Task: estimate the r2SCAN result for the (011) surface of Sc3Ir4Al (space group Pmmm) (ending in ScIr over ScIr and IrAl).
Answer: work function 3.49 eV

Task: estimate the r2SCAN result for a random alloy of V0.733Ta0.267B (space group No. 63).
Answer: energy of formation -0.86 eV/atom

Task: estimate the r2SCAN result for the Si_Hf–Y_Hf pair in hafnium(IV) silicate (space group No. 141).
Answer: binding energy (positive if they attract) (Si_Hf(+1) + Y_Hf(-1) → Si_Hf–Y_Hf(0)) 0.42 eV, binding energy (positive if they attract) (Si_Hf(0) + Y_Hf(-1) → Si_Hf–Y_Hf(-1)) 0.10 eV, binding energy (positive if they attract) (Si_Hf(-1) + Y_Hf(-1) → Si_Hf–Y_Hf(-2)) 0.07 eV and binding energy (positive if they attract) (Si_Hf(-2) + Y_Hf(-1) → Si_Hf–Y_Hf(-3)) -0.35 eV

Task: estimate the r2SCAN+rVV10 with HSE06 band edges result for Se vacancy in BaYCuSe3 (space group Cmcm) (site 8f at 0 0.36 0.56) (remark: further charges may be stable).
Answer: zero phonon line (hole capture at charge +1) 0.91 eV, relaxation energy (hole capture at charge +1) 0.60 eV, mean phonon energy (hole capture at charge +1) 16 meV, lower bound on the Huang Rhys factor (hole capture at charge +1) 38.1 and classical barrier to nonradiative capture (hole capture at charge +1) 0.04 eV

Q: What does r2SCAN give for B on Al's site next to Zr on Al's site in wurtzite AlN (space group P63mc)?
A: The binding energy (positive if they attract) (B_Al(+1) + Zr_Al(+1) → B_Al–Zr_Al(+2)) is -0.10 eV, the binding energy (positive if they attract) (B_Al(0) + Zr_Al(+1) → B_Al–Zr_Al(+1)) is 0.18 eV, the binding energy (positive if they attract) (B_Al(0) + Zr_Al(0) → B_Al–Zr_Al(0)) is 0.50 eV and the binding energy (positive if they attract) (B_Al(0) + Zr_Al(-1) → B_Al–Zr_Al(-1)) is 0.75 eV.

Task: estimate the r2SCAN+rVV10 result for the (001) surface of PrTeCl (space group No. 129) (top layer half a plane of Cl, then Pr, from the bulk band edges) (remark: 4f levels left out).
Answer: ionization energy 5.92 eV

Q: What does HSE06 give for AgPd2F11 (space group No. 72)?
A: The calculated layer band gap is 1.22 eV.

Q: What does r2SCAN give for the (2-1-16) surface of octalithium plumbate (space group No. 148) (top layer O, then Li3O2)?
A: The outer atoms move out from slab middle (O) is -0.25 Å.

Task: estimate the r2SCAN result for the neutral point defect V_Cu in AgCuGa2O4 (space group No. 187) (Cu-rich).
Answer: unrelaxed formation energy 1.15 eV

Task: estimate the r2SCAN+rVV10 result for the (10-11) surface of trigonal antimony(III) iodide (top layer I, then I and Sb, from the bulk band edges).
Answer: ionization energy 6.15 eV

Task: estimate the r2SCAN result for diffusion of the Ge_Nb-V_Nb complex in bcc columbium.
Answer: migration barrier (in all three dimensions) 0.77 eV, top of the highest hop in which the guest moves 0.77 eV, activation energy of diffusion 3.12 eV, vacancy formation energy 2.82 eV and solute-vacancy binding energy (positive if they attract) 0.47 eV

Task: estimate the r2SCAN+rVV10 result for IrV3Te8 (space group No. 12).
Answer: exfoliation energy 21.5 meV/Å², exfoliation energy 82 meV/atom, exfoliation energy from a better stacking 21.7 meV/Å², layer work function 5.05 eV and layer thickness between outermost nuclei 3.78 Å

Task: estimate the DD-RSH-CAM result for the point defect H_i in Ga8As7P (space group No. 216).
Answer: transition level above valence band (+1/-1) 1.04 eV and transition level below conduction band (+1/-1) 0.58 eV

Q: What does HSE06 give for the (001) surface of SrGe2F6 (space group No. 12) (top layer Ge, then F, from the bulk band edges)?
A: The electron affinity is 1.94 eV.

Task: estimate the r2SCAN result for hexagonal calcium monoaluminate.
Answer: energy above hull 20 meV/atom, cohesive energy 6.25 eV/atom and density 2.94 g/cm³
In the lab, CaAl2O4 (P21/c) shows a density of 2.98 g/cm³.

Q: What does r2SCAN give for a neutral P vacancy in Ca2CdP2 (space group Cmc21) (site 4a at 0 0.18 0.76, P-rich)?
A: The unrelaxed formation energy is 3.33 eV.

Task: estimate the r2SCAN with HSE06 band edges result for the point defect Al_Mg in 6H-rubidium magnesium trifluoride (site 4f at 1/3 2/3 0.65) (remark: further charges may be stable).
Answer: unpaired electrons (charge +1) 0.00 and unpaired electrons (charge 0) 1

Task: estimate the r2SCAN with HSE06 band edges result for the point defect La_Ca in Ca3SiO (space group No. 74) (site 4e at 0 0.25 0.04, in the growth that favours it most).
Answer: formation energy with Fermi level in mid gap 0.44 eV

Task: estimate the r2SCAN result for the (001) surface of YZn3 (space group No. 62) (top layer Y, then Zn).
Answer: work function 3.20 eV

Q: What does r2SCAN+rVV10 with HSE06 band edges give for Zn on Te's site in ZnBeTe2 (space group Pmn21) (site 2a at 0 0.1 0.38)?
A: The transition level above valence band (+2/+1) is 0.38 eV, the transition level below conduction band (+2/+1) is 2.19 eV, the transition level above valence band (+1/0) is 0.70 eV, the transition level below conduction band (+1/0) is 1.87 eV, the transition level above valence band (0/-1) is 1.22 eV and the transition level below conduction band (0/-1) is 1.35 eV.

Task: estimate the HSE06 result for the S_O–V_Ga pair in β-gallia (remark: S_O–v_Ga(+3) can rearrange into a lower defect; S_O–v_Ga can rearrange into a lower defect; v_Ga(+1) can rearrange into a lower defect; the host may rearrange around v_Ga(+1); v_Ga can rearrange into a lower defect).
Answer: binding energy (positive if they attract) (S_O(+2) + v_Ga(+1) → S_O–v_Ga(+3)) 6.88 eV

Task: estimate the r2SCAN+rVV10 with HSE06 band edges result for the point defect Nb_Ti in titanium disulphide (space group No. 166) (in the growth that favours it most).
Answer: formation energy with Fermi level at valence band top (charge +1) 0.06 eV and formation energy with Fermi level at valence band top (charge 0) 0.66 eV

Q: What does r2SCAN give for the (311) surface of α-MnSe (space group Fm-3m) (ending in half a plane of Se over Mn)?
A: The surface energy is 0.54 J/m2.

Q: What does r2SCAN+rVV10 give for the neutral point defect V_Mg in MgHg4S5 (space group No. 119) (Mg-rich)?
A: The change of net moment is 0.0 μB.